DFT results

YMgGa (P-62m), (0001) surface
functional: r²SCAN+rVV10
γ$_{surf}$: 1.6 J/m²